LDA predicts that ScTiPd₃Au₄ in #8 has a heat of formation of -0.62 eV per atom.
PBEsol predicts that RhCu₅Al₆ in #65 has a heat of formation of -0.37 eV per atom.
r2SCAN gives a (11-20)-oriented surface of Hf₂ZrN₂ in #160 (slab thickness = 6.4 Å) an average distance from each atom to its closest neighbor of 2.095 Å, an extent of the slab's atomic coordinates along the surface normal of 4.792 Å and a separation of the closest pair of atoms of 2.013 Å.
EV93 predicts that a neutral O interstitial in Sc₂MnPt₉ in #123 (24-atom supercell) has an electronic density of states near the Fermi level (within about 0.4 eV) of 0.661 states/eV per atom, a DOS spin polarization near E_F of 10.34 %, a total spin magnetic moment of the cell of 8.839 μB and a largest atomic spin magnetic moment of 3.834 μB.
rMS-RPBEl predicts that a neutral missing Cu atom in RuCuZn₂ in #123 (32-site supercell, all Δμ = 0 relative to the elemental phases) (remark: doubtful: it includes the strain energy of another functional's geometry) has an energy of formation of 0.98 eV.
HSE06 predicts that a (110)-oriented surface of MgZr₂Mo in #123 (slab thickness = 7.2 Å) has a work function of 4.07 eV.
HISS gives a neutral O interstitial in Ta₃WC₃ in #160 (28-atom supercell) an electronic density of states near the Fermi level (within about 0.4 eV) of 0.275 states/eV per atom.
rVV10 predicts that a neutral missing Mo atom (site 2 of 2) in TiMo₂Se₂Te₄ in #156 (36-atom supercell) (remark: doubtful) has a total spin magnetic moment of the cell of 0.317 μB and a largest atomic spin magnetic moment of 0.091 μB.